{"formula": "MoSe8W3", "sg": "P-6m2", "xc": "DFT (PBEsol)", "reciprocal of the direction-averaged inverse hole effective mass [m_0]": 0.946}
{"formula": "MnS2Sn", "sg": "C2/m", "xc": "DFT (PBE)", "remark": "doubtful: the gap is so narrow that the bands may be inverted", "reciprocal of the direction-averaged inverse hole effective mass [m_0]": 0.256}
{"formula": "ScInN2", "sg": "R-3m", "xc": "LDA (VWN)", "reciprocal of the direction-averaged inverse hole effective mass [m_0]": 0.400}
{"formula": "AlAs3Ga2", "sg": "P3m1", "case": "-0.75% (0001) biaxial strain", "xc": "DFT (PBEsol)", "reciprocal of the direction-averaged inverse hole effective mass [m_0]": 0.124, "E(ε) − E(0) [meV per atom]": 1.438, "mean in-plane stress (negative in compression) [GPa]": -1.247}
{"formula": "PbMgSe2", "sg": "P3m1", "xc": "TASK", "reciprocal of the direction-averaged inverse hole effective mass [m_0]": 1.042}
{"formula": "monoclinic LiO2Y", "sg": "P21/c", "case": "+1.2% (001) biaxial strain", "xc": "DFT (PBE)", "remark": "doubtful", "reciprocal of the direction-averaged inverse hole effective mass [m_0]": 1.485}
{"formula": "MgO6Sn2Zn", "sg": "R3", "case": "+3% biaxial strain parallel to (11-20), zero out-of-plane strain", "xc": "DFT (PBE)", "remark": "doubtful", "reciprocal of the direction-averaged inverse hole effective mass [m_0]": 2.643}
{"formula": "Mg6O7Zn", "sg": "R-3m", "case": "-2.25% (10-10) biaxial strain", "xc": "DFT (PBEsol)", "reciprocal of the direction-averaged inverse hole effective mass [m_0]": 1.671, "E(ε) − E(0) [meV per atom]": 11.99, "mean in-plane stress (negative in compression) [GPa]": -9.184}
{"formula": "CSnO4", "sg": "P21", "xc": "DFT (r2SCAN)", "remark": "doubtful", "reciprocal of the direction-averaged inverse hole effective mass [m_0]": 4.071}
{"formula": "Al3GaInN5", "sg": "R3m", "xc": "DFT (PBE)", "reciprocal of the direction-averaged inverse hole effective mass [m_0]": 0.680}
{"formula": "O4SiTi", "sg": "F-43m", "case": "pressure: 1.5 GPa", "xc": "DFT (PBE)", "remark": "doubtful", "reciprocal of the direction-averaged inverse hole effective mass [m_0]": 1.656}
{"formula": "HgS3Zn2", "sg": "P63mc", "xc": "DFT (PBE)", "reciprocal of the direction-averaged inverse hole effective mass [m_0]": 0.305}
{"formula": "O6PbSr2Zr", "sg": "P4/mmm", "xc": "DFT (PBEsol)", "remark": "doubtful", "reciprocal of the direction-averaged inverse hole effective mass [m_0]": 0.567}
{"formula": "CSn", "sg": "P63mc", "case": "sheared by +4.5% between the [1-100] and [11-20] axes", "xc": "DFT (PBEsol)", "reciprocal of the direction-averaged inverse hole effective mass [m_0]": 0.185, "E(ε) − E(0) [meV per atom]": 8.886, "shear stress τ [GPa]": 3.972}
{"formula": "KCuH2O2", "sg": "C2", "case": "at 5 GPa", "xc": "DFT (r2SCAN)", "remark": "doubtful", "reciprocal of the direction-averaged inverse hole effective mass [m_0]": 3.303}
{"formula": "Al12As9P2Sb", "sg": "Pm", "case": "+1.2% (010) biaxial strain", "xc": "DFT (PBE)", "reciprocal of the direction-averaged inverse hole effective mass [m_0]": 0.250, "E(ε) − E(0) [meV per atom]": 3.001, "mean in-plane stress (negative in compression) [GPa]": 1.683}
{"formula": "O9Pb3Sn2Zr", "sg": "Cmmm", "xc": "DFT (LDA)", "remark": "doubtful", "reciprocal of the direction-averaged inverse hole effective mass [m_0]": 1.713}
{"formula": "Mg2O3Zn", "sg": "P-6m2", "case": "+1% (0001) biaxial strain", "xc": "DFT (PBE)", "reciprocal of the direction-averaged inverse hole effective mass [m_0]": 1.793, "E(ε) − E(0) [meV per atom]": 1.420, "mean in-plane stress (negative in compression) [GPa]": 2.094}
{"formula": "CO8Si3", "sg": "C2/m", "xc": "DFT (PBE)", "reciprocal of the direction-averaged inverse hole effective mass [m_0]": 1.489}
{"formula": "SSe3W2", "sg": "P3m1", "case": "uniaxially strained by -1% along [1-100]", "xc": "vdW-DF-C09", "reciprocal of the direction-averaged inverse hole effective mass [m_0]": 0.809, "E(ε) − E(0) [meV per atom]": 1.235, "uniaxial normal stress (compression negative) [GPa]": -2.010}
{"formula": "BaBi2Te4", "case": "2D sheet", "xc": "DFT (LDA)", "reciprocal of the direction-averaged inverse hole effective mass [m_0]": 0.492}
{"formula": "BaPbOS", "sg": "R3m", "case": "+2% uniaxial strain along [0001], other dimensions held", "xc": "DFT (PBE)", "remark": "doubtful", "reciprocal of the direction-averaged inverse hole effective mass [m_0]": 0.714}
{"formula": "GaIn3SSe3", "sg": "P3m1", "xc": "DFT (LDA)", "reciprocal of the direction-averaged inverse hole effective mass [m_0]": 0.117}
{"formula": "beta-Si3N4", "sg": "P63/m", "case": "-1.5% uniaxial strain along [0001]", "xc": "GFN1-xTB (tight binding)", "reciprocal of the direction-averaged inverse hole effective mass [m_0]": 1.740, "E(ε) − E(0) [meV per atom]": 2.640, "uniaxial normal stress (compression negative) [GPa]": -5.004}
{"formula": "Zn6S2Se3Te", "sg": "P3m1", "xc": "DFT (PBEsol)", "reciprocal of the direction-averaged inverse hole effective mass [m_0]": 0.253, "G_VRH [GPa]": 29.24, "E_VRH [GPa]": 76.39, "C11 [GPa]": 107.2, "C12 [GPa]": 48.52}
{"formula": "Al3Cd2GaS8", "sg": "C2", "case": "+4.5% (010) biaxial strain", "xc": "revTPSS", "remark": "doubtful", "reciprocal of the direction-averaged inverse hole effective mass [m_0]": 0.882}
{"formula": "Ge3N8Sn3", "sg": "R-3m", "xc": "revPBE", "reciprocal of the direction-averaged inverse hole effective mass [m_0]": 0.714}
{"formula": "α-O3W", "sg": "P4/nmm", "xc": "DFT (PBEsol)", "remark": "doubtful", "reciprocal of the direction-averaged inverse hole effective mass [m_0]": 1.659}
{"formula": "CSi", "sg": "P-6m2", "case": "uniaxial [1-100] strain of +2%, laterally clamped", "xc": "rev-vdW-DF2", "remark": "doubtful", "reciprocal of the direction-averaged inverse hole effective mass [m_0]": 0.726, "observed": "unstrained CSi (phase not stated): hole mass = 1 m_e (mean value)"}
{"formula": "LaO8Sb3", "sg": "Cm", "xc": "DFT (PBEsol)", "reciprocal of the direction-averaged inverse hole effective mass [m_0]": 2.139}
{"formula": "FeHf2KO6", "sg": "Amm2", "xc": "DFT (PBEsol)", "remark": "not the ground state; doubtful", "reciprocal of the direction-averaged inverse hole effective mass [m_0]": 1.957}
{"formula": "Cd3S2Se", "sg": "P31m", "xc": "DFT (r2SCAN)", "reciprocal of the direction-averaged inverse hole effective mass [m_0]": 0.354}